First-principles data

silicon pyrophosphate(11-20) slab in P63/m, #176, terminated by a half-occupied layer of O over a half-occupied layer of O and O, from the bulk band edges / HSE06 / conduction band minimum below the vacuum level 3.56 eV
YGaF6 in Fm-3m, (100) surface, ending in F over YGaF4, from the bulk band edges / r²SCAN / conduction band minimum below the vacuum level 3.07 eV
Ga2BaAs2(121) slab in P21/c, #14, terminated by Ga over Ga and BaGaAs, from the bulk band edges / HSE06 / conduction band minimum below the vacuum level 2.37 eV
NbSbF10(010) slab in P-1, #2, terminated by F over F and F, from the bulk band edges / HSE06 / conduction band minimum below the vacuum level 5.10 eV
InAuTi(100) slab in F-43m, #216, terminated by a half-occupied layer of Au over TiIn, from the bulk band edges / HSE06 / conduction band minimum below the vacuum level 3.97 eV
Cd4HgTe5(11-20) slab in R3m, #160, terminated by Cd4HgTe5 over Cd4HgTe5, from the bulk band edges / HSE06 / conduction band minimum below the vacuum level 4.54 eV
Cu2Ba3O5(112) slab in Immm, #71, terminated by a half-occupied layer of BaO over Cu, from the bulk band edges / r²SCAN / conduction band minimum below the vacuum level 2.82 eV
BiSrO3(10-1) slab in P21/c, #14, terminated by O over O and O, from the bulk band edges / r²SCAN / conduction band minimum below the vacuum level 3.76 eV
stannite-type ZnCu2SiTe4(110) slab, terminated by ZnSiTe2 over Cu2Te2, from the bulk band edges / HSE06 / conduction band minimum below the vacuum level 4.10 eV
SrLaBi2S6 in P21/c, (001) surface, ending in Bi (out of BiS) over S, S (out of BiS) and Sr, from the bulk band edges / HSE06 / conduction band minimum below the vacuum level 2.91 eV
InZn2SbO6(11-20) slab in R3, #146, terminated by O over 2 O, from the bulk band edges / HSE06 / conduction band minimum below the vacuum level 5.33 eV
α-Al2O3 in R-3c, (0001) surface, ending in Al over 3 O, from the bulk band edges / HSE06 / conduction band minimum below the vacuum level -0.69 eV; vs experimental value: Al2O3 (phase not stated): electron affinity = 1.35 eV
2H-WTe2 in P63/mmc, (0001) surface, ending in Te over W, from the bulk band edges / r2SCAN+rVV10 / conduction band minimum below the vacuum level 3.82 eV
BaCoS2 in P-1, (001) surface, ending in BaCoS2 over BaCoS2, pattern: 2 of 2 that end so, from the bulk band edges / r²SCAN / conduction band minimum below the vacuum level 3.74 eV
VTi2O5(132) slab in C2/c, #15, terminated by VTi2O5 over VTi2O5, from the bulk band edges / HSE06 / conduction band minimum below the vacuum level 3.66 eV
IrSrO4(111) slab in C2/c, #15, terminated by O over O and O, from the bulk band edges / r²SCAN / conduction band minimum below the vacuum level 5.13 eV
LaSr3P3(110) slab in P213, #198, terminated by P over SrLaP2, from the bulk band edges / HSE06 / conduction band minimum below the vacuum level 2.21 eV
rokühnite (FeCl2·2H2O), (010) face, terminated by 2 H over O and FeCl2, from the bulk band edges / r2SCAN+U+rVV10 / conduction band minimum below the vacuum level 1.69 eV
B-type AlP3O9 in P21/c, (010) surface, ending in O over PO3, from the bulk band edges / HSE06 / conduction band minimum below the vacuum level 2.71 eV
SnZnCu2Se2S2(100) slab in Fmm2, #42, terminated by Cu2S2 over ZnSnSe2, from the bulk band edges / HSE06 / conduction band minimum below the vacuum level 5.19 eV
Ba3IrC3N3(11-20) slab in P63/m, #176, terminated by N (out of BaN) over Ba, N, C, Ba (out of BaN) and BaCN, from the bulk band edges / HSE06 / conduction band minimum below the vacuum level 1.10 eV
Ca2MgO3 in P-3m1, (21-32) surface, ending in Ca2MgO3 over Ca2MgO3, from the bulk band edges / HSE06 / conduction band minimum below the vacuum level -0.57 eV
magnesium germanium phosphide(101) slab in I-42d, #122, terminated by a half-occupied layer of P over Mg, from the bulk band edges / r²SCAN / conduction band minimum below the vacuum level 3.14 eV
InBiS3(001) slab in Pnma, #62, terminated by S over Bi, from the bulk band edges / r2SCAN+rVV10 / conduction band minimum below the vacuum level 4.47 eV
SnInBa2(100) slab in P21/m, #11, terminated by Sn over Ba, from the bulk band edges / HSE06 / conduction band minimum below the vacuum level 2.80 eV
LaGaOS2 in Pbcm, (011) surface, ending in GaS over La, from the bulk band edges / HSE06 / conduction band minimum below the vacuum level 2.70 eV
CsNH2SO3 in P21/c, (10-2) surface, ending in half a plane of H over N, half a plane of H and O, from the bulk band edges / r²SCAN / conduction band minimum below the vacuum level -0.03 eV
Zn8Se7S(100) slab in F-43m, #216, terminated by a half-occupied layer of Zn over 4 Se, from the bulk band edges / HSE06 / conduction band minimum below the vacuum level 3.47 eV
Nb4Sr5O15(10-10) slab in P-3c1, #165, terminated by O over Sr2NbO2, from the bulk band edges / HSE06 / conduction band minimum below the vacuum level 2.54 eV
C6H12N2NiO6(101) slab in P21, #4, terminated by H (out of CH) over OH3 (out of CONH3), H, a half-occupied layer of H, H, CN (out of CONH3), CN, CH, 2 H, C (out of CH) and Ni, from the bulk band edges / r2SCAN+U+rVV10 / conduction band minimum below the vacuum level 1.62 eV
Fe4Cu3ErO12(211) slab in Im-3, #204, terminated by ErFeO2 (out of ErCuFe2O2) over O and O, from the bulk band edges / r2SCAN+U (remark: 4f levels left out) / conduction band minimum below the vacuum level 5.13 eV
CuBaP2O7(010) slab in P-1, #2, terminated by 2 O over Cu, from the bulk band edges / r²SCAN / conduction band minimum below the vacuum level 4.89 eV